Crystal	Space group	Case	Theory	Remark	Result
InCu$_{2}$ScO$_{4}$	#164	-	LDA	-	elastic constant C33 401.4 GPa; elastic constant C44 18.48 GPa; Poisson's ratio (Hill average) 0.372; longitudinal speed of sound in a polycrystal 6.090 km/s; transverse speed of sound in a polycrystal 2.749 km/s; elastic Debye temperature 395.1 K
AgAs$_{2}$	#58	-	PBE	-	density of states within about 0.2 eV of the Fermi level 0.254 states/eV per atom
Al2PAs	R3m	neutral Al vacancy (next to 1 As and 3 P), 52-atom cell	PBE	-	mean outward shift of the defect site's first shell of neighbours -0.125 Å; largest shift of a host atom 0.414 Å
ZnMnS2	P3m1	-	optB88-vdW+U	-	largest spin moment on one atom 4.560 μB
HfPtSe4	P-3m1	Sn substituting for Pt, 1 in 4	r2SCAN+rVV10	doubtful: it includes the strain energy of another functional's geometry	substitution energy -0.14 eV
Pb₄TeSSe₂	P4mm, tetragonal	(110) facet, film 6.1 angstroms in thickness	PBE	doubtful: it includes the strain energy of another functional's geometry	surface energy 0.11 J/m²
VNb$_{2}$CN$_{2}$	#139	-	PBEsol	-	elastic constant C33 411.9 GPa; elastic constant C44 115.1 GPa; Poisson's ratio (Hill average) 0.249; longitudinal speed of sound in a polycrystal 7.933 km/s; transverse speed of sound in a polycrystal 4.584 km/s; elastic Debye temperature 700.7 K
NbTa$_{5}$N$_{6}$	#189	-	PBEsol	-	lattice constant a 5.178 Å; lattice constant c 5.785 Å; density 13.37 g/cm³; mean distance to the nearest neighbour 2.077 Å; shortest distance between two atoms 2.036 Å
AlB$_{3}$N$_{2}$P$_{2}$	#11	-	PET-MAD-S 1.6+D3(BJ) (machine-learned potential)	-	energy of formation -0.36 eV per atom
FeCo	-	(010) thin film, parent-cubic {110} orientation, with a thickness of about 10 Å	PBEsol	-	density of states within about 0.2 eV of the Fermi level 0.920 states/eV per atom; spin polarisation near the Fermi level -65.24 %; largest spin moment on one atom 2.828 μB
Ga4AlAs5	R3m	In substituting for Ga (site 1 of 4), 1 in 12	PET-OMat-S (machine-learned potential)	-	substitution energy 0.32 eV
Ga$_{5}$InN$_{6}$	#1	neutral V$_\text{Ga}$ center (site 2 of 5), 24-atom supercell, referenced to the pure elements	PBEsol	doubtful: it relaxed to a cell whose proportions differ from the given one's by over 8%	defect formation energy 7.58 eV